Simulation summary

clean Cu(100), ordered monolayer of the thiol C6H6S (R-SH → RS* + ½ H2, R = phenyl) by BEEF-vdW on rev-vdW-DF2 geometries (remark: this kind of calculation missed its lab check; without the metal adatoms that real thiolates bind) => optimal packing density among 3.94, 4.51 and 5.26 (lowest energy per molecule) 3.94 molecules/nm²